Calculated properties

| formula | space group | functional | energy relative to the composition-weighted average of LiSrAs and AgSrAs in their P4/nmm forms [meV per atom] |
|---|---|---|---|
| Li3AgSr4As4 | I-42m | HSE06 | -5.861 |